Computed values

Q: What does Boltzmann equation in PET-MAD, on a structure that the potential relaxed and DFT didn't, with Ag's mass set to 63.5 give for AgCu3TiS4 (space group P-43m) (temperature: 300, mass of: Ag, mass: 63.5)?
A: The mean phonon thermal conductivity at room temperature from ML-potential Boltzmann transport with mass substitution on one element is 1.29 W m-1 K-1, the phonon thermal conductivity κ_ph in the best heat-conducting direction at room temperature with the mass of one atomic species altered (Boltzmann transport, machine learning interatomic potential) is 1.29 W m-1 K-1, the smallest principal value of the MLIP-based BTE lattice thermal conductivity tensor at room temperature with the mass of one element artificially altered is 1.29 W m-1 K-1, the lattice thermal conductivity anisotropy ratio κ_max/κ_min at room temperature (BTE, machine-learned potential, one element's mass changed) is 1.00, the directionally averaged lattice thermal conductivity of the isotopically pure crystal at room temperature from the Boltzmann transport equation using a machine-learned interatomic potential, with a modified mass for one element is 1.30 W m-1 K-1 and the phonon ⟨Γ/ω⟩ at room temperature (MLIP, BTE, modified mass for one element) is 5.8 %.

Q: What does Boltzmann equation in PET-MAD, on a structure that the potential relaxed and DFT didn't, with Rb's mass set to 204 give for RbSr2LaF8 (space group I4/mmm) (temperature: 300, mass of: Rb, mass: 204.0)?
A: The mean phonon thermal conductivity at room temperature from ML-potential Boltzmann transport with mass substitution on one element is 3.17 W m-1 K-1, the phonon thermal conductivity κ_ph in the best heat-conducting direction at room temperature with the mass of one atomic species altered (Boltzmann transport, machine learning interatomic potential) is 3.22 W m-1 K-1, the smallest principal value of the MLIP-based BTE lattice thermal conductivity tensor at room temperature with the mass of one element artificially altered is 3.08 W m-1 K-1, the lattice thermal conductivity anisotropy ratio κ_max/κ_min at room temperature (BTE, machine-learned potential, one element's mass changed) is 1.04, the directionally averaged lattice thermal conductivity of the isotopically pure crystal at room temperature from the Boltzmann transport equation using a machine-learned interatomic potential, with a modified mass for one element is 3.18 W m-1 K-1 and the phonon ⟨Γ/ω⟩ at room temperature (MLIP, BTE, modified mass for one element) is 3.6 %.

Q: What does Boltzmann equation in PET-MAD, on a structure that the potential relaxed and DFT didn't, with Cs's mass set to 39.1 give for CsTaB2O6 (space group R-3m) (temperature: 300, mass of: Cs, mass: 39.1)?
A: The mean phonon thermal conductivity at room temperature from ML-potential Boltzmann transport with mass substitution on one element is 1.64 W m-1 K-1, the phonon thermal conductivity κ_ph in the best heat-conducting direction at room temperature with the mass of one atomic species altered (Boltzmann transport, machine learning interatomic potential) is 2.21 W m-1 K-1, the smallest principal value of the MLIP-based BTE lattice thermal conductivity tensor at room temperature with the mass of one element artificially altered is 0.49 W m-1 K-1, the lattice thermal conductivity anisotropy ratio κ_max/κ_min at room temperature (BTE, machine-learned potential, one element's mass changed) is 4.55, the directionally averaged lattice thermal conductivity of the isotopically pure crystal at room temperature from the Boltzmann transport equation using a machine-learned interatomic potential, with a modified mass for one element is 1.65 W m-1 K-1 and the phonon ⟨Γ/ω⟩ at room temperature (MLIP, BTE, modified mass for one element) is 7.0 %.